Computed values

Au3Ga2Pd [C2/m]
functional: r2SCAN
⟨V_Bader⟩(Pd): 17.6 Å³
⟨V_Bader⟩(Au): 18.9 Å³
⟨V_Bader⟩(Ga): 12.8 Å³

Ba3In2Si3 [Cmcm]
functional: r2SCAN
⟨V_Bader⟩(Ba): 30.0 Å³
⟨V_Bader⟩(In): 25.9 Å³
⟨V_Bader⟩(Si): 33.4 Å³

Au4GeMg3 [R-3m]
functional: r2SCAN
absorption cross section per unit volume of a small sphere in water from 400 to 700 nm: 8.9 μm²/μm³
absorption cross section per unit volume of a small sphere in water from 700 to 1350 nm: 2.9 μm²/μm³

CaO12S3Sn [R3c]
functional: r2SCAN
zz component of the Ca electric-field-gradient tensor in its principal axis system: 1.50 ×10²¹ V/m²
ηQ(Ca): 0.00
Ca quadrupolar coupling magnitude: 1.48 MHz
highest Ca NQR frequency: 0.316 MHz
zz component of the Sn electric-field-gradient tensor in its principal axis system: -1.58 ×10²¹ V/m²
ηQ(Sn): 0.00

Cd2Rb2SSe2 [C2/m]
functional: r2SCAN+rVV10
mean Bader charge on rubidium atoms: 0.81 e
mean Bader charge on cadmium atoms: 0.79 e
mean Bader charge on selenium atoms: -1.01 e
mean Bader charge on sulfur atoms: -1.18 e

EuZnIO6 [P312]
functional: r2SCAN shifted to the HSE06 gap
long-wavelength limit of the optical refractive index n∞: 2.01
electronic part of the relative permittivity (εel): 4.05
refractive index at 589 nm: 2.19
Δn(λ → ∞): 0.075
birefringence at a wavelength of 589 nm: 0.144
Abbe number: 3.6

Al2Cu2PdPtZr2 [P-4m2]
functional: r2SCAN
bulk modulus B: 159 GPa

ordered Ta0.25Nb0.75C [Cmmm]
functional: r2SCAN
ρλ along the worst axis: 8.76 ×10⁻¹⁶ Ω m²

Fe2Pt6B [Fm-3m]
functional: r2SCAN
mean Bader charge on iron atoms: 1.02 e
mean Bader charge on platinum atoms: -0.43 e
mean Bader charge on boron atoms: 0.56 e

CoMnV6 [P4/mmm]
functional: r2SCAN
nearest-neighbour bond length d(V–Mn): 2.53 Å
closest V–V contact distance: 2.53 Å
nearest-neighbour bond length d(V–Co): 2.54 Å

AgGdPbSe3 [P2_1/m]
functional: r2SCAN+rVV10
zz component of the Ag electric-field-gradient tensor in its principal axis system: 4.09 ×10²¹ V/m²
ηQ(Ag): 0.99
zz component of the Pb electric-field-gradient tensor in its principal axis system: 9.27 ×10²¹ V/m²
ηQ(Pb): 0.58
zz component of the Gd electric-field-gradient tensor in its principal axis system: -2.97 ×10²¹ V/m²
ηQ(Gd): 0.85

Al4Cu2Y3 [C2/m]
functional: r2SCAN
zz component of the Cu electric-field-gradient tensor in its principal axis system: 5.20 ×10²¹ V/m²
ηQ(Cu): 0.23
Cu quadrupolar coupling magnitude: 27.7 MHz
highest Cu NQR frequency: 14.0 MHz

AgCrHfSe4 [Imma]
functional: r2SCAN shifted to the HSE06 gap
index of refraction along a at a wavelength of 589 nm: 3.36
real part of the refractive index for E ∥ b at 589 nm: 3.58
n (E ∥ c, λ = 589 nm): 3.53

AlCuSe4Sn [I-4]
functional: r2SCAN+rVV10
E(VB) − E(VB−1): 0.02 eV

C2H5N4Cl [P2_1]
functional: r2SCAN+rVV10 shifted to the HSE06 gap
long-wavelength limit of the optical refractive index n∞: 1.67
electronic part of the relative permittivity (εel): 2.80
refractive index at 589 nm: 1.70
Δn(λ → ∞): 0.196
birefringence at a wavelength of 589 nm: 0.211
Abbe number: 36

Sr2LaGa4 [Immm]
functional: r2SCAN
mean Bader charge on strontium atoms: 1.30 e
mean Bader charge on lanthanum atoms: 1.48 e
mean Bader charge on gallium atoms: -1.02 e

BaS2Zn [Pnma]
functional: r2SCAN+rVV10
shear modulus G: 21.1 GPa
Young modulus: 55.2 GPa
Poisson's ratio: 0.31
ρ_calc: 4.31 g/cm3
bulk modulus (K): 47.7 GPa
universal anisotropy index A^U: 0.79

F6PuTi [P-1]
functional: r2SCAN+U shifted to the HSE06 gap
long-wavelength limit of the optical refractive index n∞: 1.55
electronic part of the relative permittivity (εel): 2.41
refractive index at 589 nm: 1.58
Δn(λ → ∞): 0.045
birefringence at a wavelength of 589 nm: 0.055
Abbe number: 22

IrSi3Y3 [C2/m]
functional: r2SCAN
shear modulus G: 74.4 GPa
Young modulus: 182 GPa
Poisson's ratio: 0.22
ρ_calc: 6.38 g/cm3
bulk modulus (K): 108 GPa
universal anisotropy index A^U: 0.14

BaPd2Si [Pnma]
functional: r2SCAN
number of 5p electrons per barium atom in filled states: 6.0
DOS-weighted average of E − EF over occupied Ba 5p states: -13.69 eV
number of 4d electrons per palladium atom in filled states: 9.4
DOS-weighted average of E − EF over occupied Pd 4d states: -3.27 eV
number of 3p electrons per silicon atom in filled states: 3.1
DOS-weighted average of E − EF over occupied Si 3p states: -3.20 eV

Ni7PdSi8 [P-1]
functional: r2SCAN
⟨V_Bader⟩(Ni): 12.1 Å³
⟨V_Bader⟩(Pd): 16.5 Å³
⟨V_Bader⟩(Si): 11.9 Å³

Heusler Cu2InTm
functional: r2SCAN
mean Bader charge on thulium atoms: 1.49 e
mean Bader charge on copper atoms: -0.64 e
mean Bader charge on indium atoms: -0.20 e

LaS4Sr2Tl [P2/m]
functional: r2SCAN+rVV10
hole effective mass at 19° from the normal to the ab plane: 0.34 m_0
mh* (∥ b): 0.52 m_0
mh* (19° from a): 1.2 m_0

Ba4O10Sn3 [Cmce]
functional: r2SCAN
mean Bader charge on barium atoms: 1.60 e
mean Bader charge on tin atoms: 2.46 e
mean Bader charge on oxygen atoms: -1.38 e